When TeSeO6 (R-3) is calculated with DFT-LDA (remark: doubtful), the εs is 18.2.

When GeHfY (P4/nmm, no. 129) is calculated with HSE06 hybrid DFT, the average DOS within approximately ±0.2 eV of the Fermi level is 0.531 states/eV per atom, the polycrystalline shear modulus in the Voigt-Reuss-Hill approximation is 54.03 GPa, the Hill-averaged Young's modulus is 135.7 GPa, the C11 is 157.5 GPa, the C12 is 79.10 GPa and the C13 is 44.34 GPa.